DFT results

According to rSCAN, InN8Sc6Y (C2/m) (remark: doubtful: it includes the strain energy of another functional's geometry) has an E_f of -1.87 eV/atom.
At the Stillinger-Weber (force field) level, Cd4Hg4S7Se (Pm) (+0.5% (001) biaxial strain) shows an E(ε) − E(0) of 0.454 meV per atom and a mean biaxial stress (tension positive) of 0.562 GPa.